{"formula": "Fe-doped Cu Σ5 (310)[001] symmetric tilt grain boundary (fcc)", "case": "substituting on the most open Cu site, one solute atom per 0.81 nm²", "xc": "DFT-r2SCAN", "remark": "this method missed its lab check", "segregation energy from a substitutional site in bulk Cu (negative if bound) [eV]": -0.27}
{"formula": "V at the Cu(111)/TaN(0001) coincidence interface with N-terminated WC-type TaN", "case": "substituting for Cu on the interface plane, one solute atom per 0.66 nm², matched at 4:3 surface cells, rotated by 30°, TaN strained by -0.6% and -0.6%", "xc": "DFT-r2SCAN", "remark": "not checked against measurements; an idealized interface, with no sites tried inside the TaN; the two sides sheared, so it depends on the coverage", "segregation energy from a substitutional site in bulk Cu (negative if bound) [eV]": -2.68}
{"formula": "Sn at the coincidence interface of Cu(001) with TiN(001)", "case": "substituting for Cu 2.5 Å from the interface plane, one solute atom per 0.83 nm², matched at 13:9 surface cells, rotated by 33.7°, TiN strained by 1.5% and 1.5%", "xc": "DFT-r2SCAN", "remark": "not checked against measurements; an idealized interface, with no sites tried inside the TiN", "segregation energy from a substitutional site in bulk Cu (negative if bound) [eV]": -0.55}
{"formula": "Mg at the Cu(111)/Al-terminated wurtzite AlN(0001) coincidence interface", "case": "substituting on the most open Cu site, one solute atom per 0.72 nm², matched at 13:9 surface cells, rotated by 13.9°, AlN strained by -2.2% and -2.2%", "xc": "DFT-r2SCAN", "remark": "not checked against measurements; an idealized interface, with no sites tried inside the AlN", "segregation energy from a substitutional site in bulk Cu (negative if bound) [eV]": 0.10}